Simulation summary

| compound | system | method | remark | length of the newly formed W–O bond in the product [Å] |
|---|---|---|---|---|
| OH-terminated amorphous InGaZnO4 (6.9 OH nm⁻²) | reaction O-H* + W(NtBu)2(NMe2)2 → O-W(NtBu)2(NMe2)* + HNMe2 (first ligand exchange), A_cell = 1.16 nm² | r2SCAN+rVV10 | one patch of a glass that a learned potential made | 1.89 |